[r2SCAN-L] CoPt3Si8 in Pm-3m: formation energy = -0.30 eV/atom
[HSE06] AlCo6P4 in P-6m2: formation energy = -0.30 eV/atom
[r²SCAN] Ca3Cd6BiSb2 in C2/m: formation energy = -0.43 eV/atom
[r²SCAN] Pb3GeSi10 in R3m: formation energy = 0.25 eV/atom
[PBEsol] Cu2AlGaSTe3 in P1: formation energy = -0.35 eV/atom
[r²SCAN] Ba2AuSb in Amm2: formation energy = -1.05 eV/atom
[HSE06] Hf2N2S in I4/mmm: formation energy = -1.70 eV/atom
[optPBE-vdW] HfNbP2 in R3m: formation energy = -1.02 eV/atom
[r2SCAN+rVV10] CuZn2Al in Pmmn: formation energy = -0.06 eV/atom
[TPSS] La2Co4ZnGe3 in P-4m2 (remark: doubtful: it includes the strain energy of another functional's geometry): formation energy = -0.45 eV/atom
[r2SCAN+D3(BJ)] Ta2MoCB2 in Pm: formation energy = -0.34 eV/atom
[PET-OMat-S (machine-learned potential)] W2VSi6 in C222: formation energy = -0.35 eV/atom